{"compound": "ZnGaPS", "space_group": "R3m", "method": "BSE on r2SCAN", "X-ray linear dichroism (XLD) at the sulfur K edge [Mb]": 0.17, "energy of the first S K-edge peak below the conduction band minimum (BSE) [eV]": -0.7}
{"compound": "Ge4Te3S", "space_group": "Pmn21", "method": "BSE on r2SCAN", "X-ray linear dichroism (XLD) at the sulfur K edge [Mb]": 0.11, "energy of the first S K-edge peak below the conduction band minimum (BSE) [eV]": -1.1}